First-principles data

When atomic O adsorbed on fluorinated monoclinic ZrO2(-111), with 18.0 F per nm² (coverage 0.75 per nm²) is calculated with r²SCAN+rVV10 (remark: not checked against measurements; the surface is metastable, as it has a lower form; a bond of the surface opens), the adsorbate binding energy E_b (more negative = stronger binding) is -1.73 eV and the adsorption energy with respect to 1/2 O₂(g) is 1.10 eV.
When HCl adsorbed on Rh(111) precovered with 6.0 N per nm² (1.01 nm² cell) is calculated with RPBE//rev-vdW-DF2 (remark: the same calculation in rev-vdW-DF2 missed its lab check on clean surfaces; the layer has a lower arrangement that the search missed), the adsorption energy ΔE_ads (exothermic negative) is 0.03 eV and the change in adsorption energy relative to the clean surface (positive = weaker binding) is -0.13 eV.
We ran rev-vdW-DF2//r²SCAN+rVV10 on EtOH adsorbed on chlorinated rutile TiO2(110), with 2.6 terminal Cl and 2.6 bridging Cl per nm² (coverage 0.87 per nm², intact) (remark: not checked against measurements; depends on the slab's thickness) and found that its adsorbate binding energy E_b (more negative = stronger binding) is -1.42 eV.
We ran optB88-vdW//rev-vdW-DF2 on Br adatom on Mo(111) (remark: the same calculation in rev-vdW-DF2 missed its lab check) and found that its adsorption energy ΔE_ads (exothermic negative) is -4.06 eV and its E_form using HBr gas and H₂ gas as references is -2.44 eV.
When MeOH adsorbed on fluorinated monoclinic HfO2(-111), with 18.3 F per nm² (coverage 0.76 per nm², intact) is calculated with ωB97M-V//r²SCAN+rVV10 (remark: not checked against measurements; the surface is metastable, as it has a lower form; a bond of the surface opens), the adsorbate binding energy E_b (more negative = stronger binding) is -1.33 eV.
We ran rev-vdW-DF2 on HCOOH* on O-precovered Ru(0001), 11.8 O nm⁻² (1.02 nm² cell) (remark: this method missed its lab check on clean surfaces) and found that its adsorption energy ΔE_ads (exothermic negative) is -0.62 eV and its change in adsorption energy relative to the clean surface (positive = weaker binding) is 0.22 eV.
We ran r²SCAN+rVV10 on bis(1-dimethylamino-2-methyl-2-propoxo)germanium adsorbed on bare Cu(111) (coverage 0.67 per nm², intact) (remark: this method missed its lab check) and found that its adsorbate binding energy E_b (more negative = stronger binding) is -2.28 eV.
We ran RPA@PBEsol//r²SCAN+rVV10 on SiCl₄/hydroxylated bixbyite Y₂O₃(111), bridging OH density 3.1 nm⁻² (coverage 0.52 per nm², intact) (remark: not checked against measurements; at best metastable, as a reacted form is lower in r2SCAN+rVV10) and found that its adsorbate binding energy E_b (more negative = stronger binding) is -1.76 eV.
When AlMe2Cl adsorbed on bare Si(100), with buckled dimers (p(2×2)) (coverage 0.85 per nm², intact) is calculated with rev-vdW-DF2//r²SCAN+rVV10 (remark: the same calculation in r2SCAN+rVV10 missed its lab check; partly dissociated, with a bond stretched by over 18%; counts from the monomer, though the vapour can be largely dimers; at best metastable, as a reacted form is lower in r2SCAN+rVV10), the adsorbate binding energy E_b (more negative = stronger binding) is -1.81 eV.
We ran r²SCAN+rVV10 on HexSH adsorbed on amorphous SiO2 with 2.1 OSiMe3 and 2.1 OH per nm² (coverage 0.69 per nm², intact) (remark: not checked against measurements; one small patch, and a learned potential made the glass; the surface is metastable, as it has a lower form) and found that its adsorbate binding energy E_b (more negative = stronger binding) is -0.70 eV.
When CH4 adsorbed on fluorinated α-Al2O3(0001), with 15.3 bridging F per nm² (coverage 0.73 per nm², intact) is calculated with r²SCAN+rVV10 (remark: not checked against measurements), the adsorbate binding energy E_b (more negative = stronger binding) is -0.11 eV.
When the O₂ + bare wurtzite ZnO(101̄0) system (coverage 0.75 per nm², intact) is calculated with rev-vdW-DF2//r²SCAN+rVV10 (remark: not checked against measurements), the adsorbate binding energy E_b (more negative = stronger binding) is -0.16 eV.
When GaMe3 adsorbed on Si0.5Ge0.5(100), with OH on each dimer's Si and H on its Ge, on alternate sides of the row (coverage 0.82 per nm², intact) is calculated with RPBE-D3//r²SCAN+rVV10 (remark: not checked against measurements; one random arrangement of the alloy), the adsorbate binding energy E_b (more negative = stronger binding) is -0.80 eV.
When H₂O on GaN(101̄0) with every top Ga capped by one NH₂ and every top N capped by one H (coverage 1.01 per nm², intact) is calculated with rev-vdW-DF2//r²SCAN+rVV10 (remark: not checked against measurements), the adsorbate binding energy E_b (more negative = stronger binding) is -0.51 eV.
When HCl on clean tetragonal SrTiO₃(001) with an outermost SrO layer (coverage 0.83 per nm², intact) is calculated with HSE06-D3//r²SCAN+rVV10 (remark: not checked against measurements; the real surface's reconstruction is left out; at best metastable, as a reacted form is lower in r2SCAN+rVV10), the adsorbate binding energy E_b (more negative = stronger binding) is -0.34 eV.
When cyclo[CH(SiCl₃)CHCHCHCH] adsorbate on the Si-terminated (112) facet of tetragonal MoSi₂ is calculated with r²SCAN+rVV10//rev-vdW-DF2 (remark: the same calculation in rev-vdW-DF2 missed its lab check), the adsorption energy ΔE_ads (exothermic negative) is -2.01 eV and the E_f (vs. HCl(g), SiH₄(g), CH₄(g), H₂(g)) is 2.07 eV.